Q: What does r2SCAN meta-GGA give for Sc3Hf2TaN6 (C2/m)?
A: The Sc 3d electron count per atom (filled states) is 1.6, the E<sub>F</sub>-referenced center of mass of the occupied Sc 3d partial DOS is -4.22 eV, the Hf 5d electron count per atom (filled states) is 2.3, the E<sub>F</sub>-referenced center of mass of the occupied Hf 5d partial DOS is -4.92 eV, the Ta 5d electron count per atom (filled states) is 3.2 and the E<sub>F</sub>-referenced center of mass of the occupied Ta 5d partial DOS is -4.38 eV.

Q: What does r²SCAN+U shifted to the HSE06 gap give for Co3 O16 Te2 Ti3 (No. 8)?
A: The long-wavelength refractive index is 2.22, the electronic contribution to the dielectric constant is 4.95, the 589 nm refractive index is 2.41, the birefringence in the long-wavelength limit is 0.277, the Δn(589 nm) is 0.414 and the direct absorption onset at α = 1 μm⁻¹ is 1.73 eV.

Task: estimate the r2SCAN meta-GGA result for AlIrF6 (R-3).
Answer: theoretical minimum direct band gap 2.88 eV and theoretical band gap including spin-orbit coupling 2.55 eV

Q: What does r2SCAN meta-GGA give for TaAl2 (Pnma)?
A: The Bader partial charge averaged over Ta sites is -0.73 e and the Bader partial charge averaged over Al sites is 0.36 e.

Task: estimate the r2SCAN meta-GGA result for Am2 C1 O5 (No. 63).
Answer: NN C–O separation 1.28 Å and NN Am–O separation 2.31 Å

Task: estimate the r2SCAN meta-GGA result for Au1 Ir5 Y6 (No. 71).
Answer: bulk modulus 131 GPa

Q: What does r²SCAN+U give for Br6 Li1 Pu1 Rb2 (No. 14)?
A: The Bader partial charge averaged over Rb sites is 0.87 e, the Bader partial charge averaged over Li sites is 0.92 e, the Bader partial charge averaged over Pu sites is 1.94 e and the Bader partial charge averaged over Br sites is -0.77 e.

Q: What does r²SCAN+U+rVV10 give for Cl9 Cs3 Na1 V2 (No. 12)?
A: The heat of formation is -1.98 eV per atom.

Task: estimate the r2SCAN meta-GGA result for Cu4 Ge4 Sr3 (No. 71).
Answer: bulk modulus 68 GPa

Q: What does r2SCAN meta-GGA give for Ta2MnRh9 (P4/mmm)?
A: The theoretical bandgap is 0.00 eV.

Q: What does r2SCAN meta-GGA give for B2 Os1 Sc1 (No. 62)?
A: The perceptual lightness L* is 76, the redness (a*) is 3, the CIELAB yellow-blue coordinate b* is 4 and the CIELAB chroma C* is 4.

Task: estimate the r2SCAN meta-GGA result for CaMg3Al2 (C2/m).
Answer: absorption cross section per particle volume (C<sub>abs</sub>/V) for a small sphere immersed in water, 400 to 700 nm 11 μm²/μm³ and absorption cross section per particle volume (C<sub>abs</sub>/V) for a small sphere immersed in water, 700 to 1350 nm 3.1 μm²/μm³

Q: What does r2SCAN meta-GGA give for Eu1 Mo6 S8 (No. 148)?
A: The mean Eu Bader volume is 19.5 Å³, the mean Mo Bader volume is 13.3 Å³ and the mean S Bader volume is 23.0 Å³.

Task: estimate the r²SCAN+rVV10 result for Ba3Pt (Cmcm).
Answer: DOS at the Fermi level (SOC included) 0.57 per eV per atom

Q: What does r2SCAN meta-GGA give for Ba1 Ga2 Rh3 (No. 191)?
A: The imaginary part of the interband dielectric function at 0.5 eV is 12, the imaginary part of the interband dielectric function at 0.75 eV is 29, the imaginary part of the interband dielectric function at 1 eV is 45, the imaginary part of the interband dielectric function at 1.25 eV is 29, the imaginary part of the interband dielectric function at 1.5 eV is 16 and the imaginary part of the interband dielectric function at 2 eV is 10.

Q: What does r²SCAN+rVV10 give for Th5Sb4As (R-3m)?
A: The 450 nm reflectance is 38 %, the 550 nm reflectance is 29 %, the 633 nm reflectance is 24 % and the 650 nm reflectance is 24 %.

Q: What does r2SCAN meta-GGA give for Au4 Ga4 La1 (No. 137)?
A: The Ga 4s electron count per atom (filled states) is 1.2, the E<sub>F</sub>-referenced center of mass of the occupied Ga 4s partial DOS is -6.79 eV, the Ga 4p electron count per atom (filled states) is 2.3 and the E<sub>F</sub>-referenced center of mass of the occupied Ga 4p partial DOS is -3.73 eV.

Q: What does r²SCAN + spin-orbit coupling give for Ba1 Bi1 F7 Zn1 (No. 14)?
A: The E<sub>g</sub> (r2SCAN+SOC) is 4.86 eV.

Task: estimate the r2SCAN meta-GGA result for Ge1 La1 N1 Ni2 (No. 63).
Answer: mean La Bader volume 18.6 Å³, mean Ni Bader volume 12.8 Å³, mean Ge Bader volume 16.7 Å³ and mean N Bader volume 12.1 Å³

Task: estimate the r²SCAN + spin-orbit coupling result for As1 Ca1 P1 Sr1 Zn1 (No. 36).
Answer: Δ<sub>SO</sub> 0.15 eV, VB spin splitting 7 meV, VB spin-splitting coefficient α 0.33 eV Å and conduction band spin-splitting energy 0.00 meV

Q: What does r2SCAN meta-GGA give for Fe1 Ge1 Hf1 (No. 62)?
A: The heat of formation is -0.56 eV per atom.

Q: What does r2SCAN meta-GGA give for As1 Sc2 Se1 (No. 59)?
A: The modulus of rigidity is 58.4 GPa, the modulus of elasticity is 143 GPa, the Poisson's ratio (μ) is 0.23, the ρ<sub>calc</sub> is 4.94 g/cm³, the bulk modulus of elasticity is 87.6 GPa and the A^U is 0.46.

Q: What does r²SCAN+rVV10 give for C<sub>18</sub>H<sub>12</sub>F<sub>3</sub>NO<sub>3</sub> (No. 2)?
A: The N-site V<sub>zz</sub> is -6.91 ×10²¹ V/m², the η<sub>Q</sub>(N) is 0.18, the unsigned quadrupole coupling constant (QCC) of N is 3.42 MHz and the maximum nitrogen nuclear quadrupole resonance (NQR) frequency is 2.72 MHz.

Task: estimate the r2SCAN meta-GGA result for BaAg2SiO4 (I-42m).
Answer: band gap pressure coefficient 10.8 meV/GPa, theoretical ∂E<sub>g</sub>/∂(ln V) -1.04 eV, theoretical dE_g^dir/d ln V -1.89 eV and bulk modulus of elasticity 96.4 GPa

Task: estimate the r²SCAN+rVV10 result for C15H24CrN3 (R3).
Answer: 11 component of the elastic stiffness tensor in Voigt notation 19.4 GPa, 12 component of the elastic stiffness tensor in Voigt notation 7.3 GPa, 13 component of the elastic stiffness tensor in Voigt notation 6.9 GPa, 33 component of the elastic stiffness tensor in Voigt notation 26.0 GPa, 44 component of the elastic stiffness tensor in Voigt notation 6.4 GPa and 14 component of the elastic stiffness tensor in Voigt notation 3.1 GPa

Q: What does r2SCAN meta-GGA give for In1 Pt2 Zr1 (No. 225)?
A: The mean Pt Bader volume is 22.0 Å³, the mean Zr Bader volume is 12.8 Å³ and the mean In Bader volume is 15.6 Å³.

Q: What does r²SCAN+rVV10 give for Ba3 Cl2 Ge1 (No. 71)?
A: The g(E<sub>F</sub>) is 0.16 per eV per atom.

Task: estimate the r2SCAN meta-GGA result for La4IrPt3 (Pmm2).
Answer: modulus of rigidity 23.1 GPa, modulus of elasticity 64.0 GPa, Poisson's ratio (μ) 0.38, ρ<sub>calc</sub> 11.1 g/cm³, bulk modulus of elasticity 91.2 GPa and A^U 0.88

Task: estimate the r²SCAN+U result for K2CoF4 (C2/m).
Answer: VB1–VB2 splitting in the spin channel of the VBM 0.00 eV

Q: What does r2SCAN meta-GGA give for RbAuSiH6 (P1)?
A: The distance to the convex hull is 46 meV atom⁻¹, the cohesion energy is 2.64 eV per atom, the ρ<sub>calc</sub> is 3.72 g/cm³ and the heat of formation with spin-orbit effects included is -0.095 eV per atom.

Q: What does r²SCAN+U+rVV10 shifted to the HSE06 gap give for Cl4 Co1 Cs1 Na1 (No. 11)?
A: The n<sub>b</sub>(589 nm) is 1.66, the refractive index at 589 nm in a direction 9° from the a axis is 1.67 and the refractive index (589 nm, nearly ⊥ ab plane) is 1.68.

Task: estimate the r2SCAN meta-GGA result for Hf1 N1 Ta1 Zr2 (No. 123).
Answer: V/N 17.9 Å3/atom